{"formula": "Zn2MnP2O8", "sg": "P2_1/c, monoclinic", "case": "evaluated at temperature T = 600 K", "xc": "r²SCAN+U", "lattice thermal conductivity (kL) [W/(m K)]": 1.3, "kL (no isotope scattering) [W/(m K)]": 1.3, "κph with boundary scattering for 100 nm grains [W/(m K)]": 1.2, "phononic thermal diffusivity [mm²/s]": 0.44, "isochoric heat capacity per unit volume [MJ/(m³ K)]": 2.87, "heat-capacity-weighted phonon–phonon linewidth in per cent of frequency": 7.8}
{"formula": "CrAl2O5", "sg": "C2/c, monoclinic", "case": "evaluated at temperature T = 600 K", "xc": "r²SCAN+U", "κL along a [W/(m K)]": 6.6, "b-direction phonon thermal conductivity kph [W/(m K)]": 6.8, "LTC along the c-axis [W/(m K)]": 7.8}